First-principles data

hydroxylated monoclinic ZrO₂ (-111) facet with 4.5 μ-OH groups per nm², surface Zr atom (bonded to 6 O, and to N of the adsorbate; 1.2 Å below the adsorbate-free surface's top heavy atom) beside the adsorbed product of the step (O)2Zr(NMe2)2* + H2O → (O)2Zr(NMe2)(OH)* + HNMe2 (earlier: Zr(NMe2)4 binds at O-H and loses NMe2 as HNMe2, then the grafted group loses NMe2 as HNMe2 to another O-H), coverage 0.75 per nm² by HSE06 ΔSCF on r2SCAN+rVV10 geometries (remark: its lab check passed, but had no case like this; its calibration, in a metal, may not carry over; the product may have lower forms; less sure for a transition metal in a compound) -> Zr 3d5/2 core-level binding energy (CLBE, from the surface's pre-adsorption vacuum level, aligned to one measured peak) 186.13 eV